Simulation summary

* ordered Sr0.5Ca0.5ZnO2 (space group Pmn2_1, No. 31): rigid-ion Morse (force field) G_VRH 46.13 GPa, aggregate Young's modulus Y (VRH) 118.3 GPa, highest zone-center phonon frequency of the computed cell 748.0 cm-1, SrZnO2–CaZnO2 mixing energy (Pnma endmembers as reference) 17.16 meV atom⁻¹, Poisson's ratio (Hill) 0.282, longitudinal acoustic velocity (polycrystalline average) 5.436 km s⁻¹
* Mn4VFeGe2N2 (space group I422, No. 97): BEEF-vdW (remark: doubtful: the cells may be in different spin or electronic states, so their differences needn't come from the stated change) Mn2FeGeN–Mn2VGeN mixing energy (I4/mcm endmembers as reference) -7.003 meV atom⁻¹
* Hf4ZnGa (space group P4/mcc): HSE (remark: doubtful: it includes the strain energy of another functional's geometry) formation enthalpy -0.25 eV atom⁻¹
* (001)-oriented Sc8Ta surface (space group I4/mmm, No. 139), 6.7 Å film: r²SCAN N(E) within ~0.2 eV of E_F 1.845 states/eV per atom